Computed values

Y$_{3}$Ag(111) surface [Pnma, no. 62]
functional: DFT (r2SCAN)
surface energy σ: 1.2 J m-2

LiBaP(10$\bar{1}$3) surface [P6$_{3}$/mmc, no. 194]
functional: DFT (r2SCAN)
surface energy σ: 0.7 J m-2

Ni3Si [P63/mmc], (0001) surface, no spin
functional: DFT (r2SCAN)
surface energy σ: 2.0 J m-2

BaP$_{8}$(101) surface [P$\bar{1}$, no. 2]
functional: DFT (r2SCAN)
surface energy σ: 0.5 J m-2

ilmenite-type calcium stannate(10$\bar{1}$7) surface
functional: DFT (r2SCAN)
surface energy σ: 1.1 J m-2

ErCoB(101) surface [Pnma, no. 62], no spin
functional: DFT (r2SCAN)
surface energy σ: 1.5 J m-2

Fe$_{8}$Pt(105) surface [I4/mmm, no. 139]
functional: DFT (r2SCAN)
surface energy σ: 2.3 J m-2

alpha-sodium alanate(112) surface
functional: DFT (r2SCAN)
surface energy σ: 0.2 J m-2

awaruite (FeNi$_{3}$), (100) surface
functional: DFT (r2SCAN)
surface energy σ: 2.6 J m-2

Ag$_{6}$CdF$_{12}$(10$\bar{1}$1) surface [R$\bar{3}$, no. 148]
functional: DFT (r2SCAN)
surface energy σ: 0.3 J m-2

MnAl$_{5}$(10$\bar{1}$0) surface [P$\bar{6}$2m, no. 189]
functional: DFT (r2SCAN)
surface energy σ: 1.2 J m-2

SrS2 [I4/mcm], (112) surface
functional: r2SCAN+rVV10
surface energy σ: 0.7 J m-2

Ti$_{5}$Co(100) surface [Cmcm, no. 63], no spin
functional: DFT (r2SCAN)
surface energy σ: 2.1 J m-2

Cd5TeS4 [I-4], (132) surface
functional: r2SCAN+rVV10
surface energy σ: 0.5 J m-2

Y2MnRu3 [P63/mmc], (0001) surface
functional: DFT (r2SCAN)
surface energy σ: 1.7 J m-2

Nb$_{3}$Co$_{3}$C(110) surface [Fd$\bar{3}$m, no. 227]
functional: DFT (r2SCAN)
surface energy σ: 2.6 J m-2

nickelskutterudite (NiAs3) [Im-3], (310) surface, no spin
functional: DFT (r2SCAN)
surface energy σ: 0.7 J m-2

ordered Sr$_{0.25}$Ca$_{0.75}$HfO$_{3}$(100) surface [Pm, no. 6]
functional: DFT (r2SCAN)
surface energy σ: 1.4 J m-2

Na2HgGeSe4 [I-42m], (310) surface
functional: DFT (r2SCAN)
remark: perhaps lowered by a distortion
surface energy σ: 0.3 J m-2

CaNi$_{4}$P$_{3}$(001) surface [P4/mmm, no. 123], no spin
functional: DFT (r2SCAN)
surface energy σ: 1.1 J m-2

AgCu$_{2}$SbTe$_{4}$(213) surface [I$\bar{4}$, no. 82]
functional: r2SCAN+rVV10
surface energy σ: 0.4 J m-2

scheelite-type strontium molybdate(101) surface [I4$_{1}$/a, no. 88]
functional: DFT (r2SCAN)
surface energy σ: 0.7 J m-2

TlScSe$_{2}$(0001) surface [R$\bar{3}$m, no. 166]
functional: r2SCAN+rVV10
remark: may be polar
surface energy σ: 0.8 J m-2

CdIn$_{4}$As$_{4}$Se(11$\bar{2}$3) surface [R3m, no. 160]
functional: r2SCAN+rVV10
surface energy σ: 0.7 J m-2

Ti$_{3}$NbAl$_{2}$(10$\bar{1}$1) surface [P$\bar{3}$m1, no. 164]
functional: DFT-PBEsol
surface energy σ: 2.4 J m-2

α-tetraarsenic tetrasulfide(22$\bar{1}$) surface
functional: r2SCAN+rVV10
surface energy σ: 0.2 J m-2

Fe$_{13}$Co$_{2}$(10$\bar{1}$) surface [C2/m, no. 12]
functional: DFT (r2SCAN)
surface energy σ: 2.7 J m-2

C2ONSF [Pca21], (302) surface
functional: r2SCAN+D4
surface energy σ: 0.1 J m-2

YCo3Ni2 [P6/mmm], (0001) surface
functional: DFT (r2SCAN)
surface energy σ: 2.2 J m-2

PbI2Cl2 [C2/c], (210) surface
functional: r2SCAN+rVV10
remark: perhaps lowered by a distortion
surface energy σ: 0.1 J m-2

ZnInAlO4 [Cmcm], (010) surface
functional: DFT (r2SCAN)
surface energy σ: 1.3 J m-2

CdIn$_{2}$SnAs$_{4}$(110) surface [I$\bar{4}$2m, no. 121]
functional: DFT (r2SCAN)
surface energy σ: 0.6 J m-2